PET-MAD-S 1.6 (machine-learned potential) gives magnesium boronitride (Mg3BN3) (space group No. 194) a lowest zone-centre optic mode frequency (negative when imaginary) of 56.50 cm-1.